First-principles data

polar orthorhombic HfO$_{2}$ [#29], defect pair of a fluorine dopant on an oxygen site and a fluorine dopant on an oxygen site (F$_{\mathrm{O}}$–F$_{\mathrm{O}}$), charge +1, spin 1/2, on the O site with 3 Hf at a mean 2.10 Å and the O site with 3 Hf at a mean 2.10 Å, about C1 symmetry, nucleus: Hf with 7 O at 2.04 to 2.27 Å, 5.8 Å from the atom with the most spin / HSE06 hybrid DFT (remark: hardly checked against measurements for such a metal; this charge is never the stable one; the electron may be partly the host's own; the orbital term is left out, and may be large; the isotropic part lacks core polarization) / smallest-magnitude principal value of the ¹⁷⁷Hf hyperfine tensor 13.6 MHz / intermediate-magnitude principal value of the ¹⁷⁷Hf hyperfine tensor 13.9 MHz / ¹⁷⁷Hf A-tensor eigenvalue of largest magnitude 15.0 MHz